First-principles data

Crystal & Method & Remark & Result \\
\hline
Te$_2$O$_5$(001) grown on BeO(0001)A & r²SCAN+rVV10 with HSE06 band edges & - & valence offset (film less substrate) 2.83 eV; conduction offset (film less substrate) -3.43 eV \\
Fm-3m TbAs(100) on P-3m1 CaMg2Bi2(0001) & r²SCAN+rVV10 with HSE06 band edges & this method failed a lab check: a barrier's change between two metals on one substrate; 4f levels left out & electron barrier 1.10 eV \\
Ag in contact with InAlAs$_2$(001) & r2SCAN & - & interface energy 0.764 J/m² \\
Pt(110)/Bi$_2$In$_4$S$_9$(001) interface & r²SCAN+rVV10 & this method failed a lab check: work of separation & work of separation 2.09 J/m² \\
Fm-3m Cu(100) on Pca21 CoAsS(010) & r²SCAN+rVV10 & - & shortest distance across 2.27 Å; interface dipole -0.501 eV \\
Pd$_3$Te$_2$(110)/BaMg$_2$Sb$_2$(0001) interface & r²SCAN+rVV10 & - & shortest distance across 2.51 Å; interface dipole 1.33 eV \\
amorphous Si$_{0.8}$Ca$_{0.2}$O$_{1.8}$ on a 4H-SiC substrate & dielectric-dependent PBE0 & a learned potential made the glass & calculated insulator gap 8.37 eV \\
LiZn(110)/La$_2$Zr$_2$O$_7$(110) interface & r²SCAN+rVV10 & - & shortest distance across 1.84 Å; interface dipole 0.959 eV \\
Ti$_2$AlN(0001)/AgLaOS(001) stack & r²SCAN+rVV10 with HSE06 band edges & this method failed a lab check: a barrier's change between two metals on one substrate & electron barrier 0.790 eV; hole barrier 1.60 eV \\
SrBiO$_3$(011) grown on InGa$_3$N$_4$(010) [wurtzite (11-20)] & r²SCAN+rVV10 with HSE06 band edges & - & valence offset (film less substrate) 0.0649 eV; conduction offset (film less substrate) -1.03 eV \\
tetragonal BaTiO$_3$(100)/c-BN(100) interface & r²SCAN+rVV10 & - & shortest distance across 1.37 Å \\
Au(111) on CaTiO3(001) (orthorhombic perovskite structure) & r²SCAN+rVV10 & - & spacing 2.29 Å \\